[r²SCAN] Tl2GeF4 [Fmm2]: computed band gap Eg = 3.0 eV
[HSE] CsPuSe₂ [R3̄m, #166]: computed band gap Eg = 1.6 eV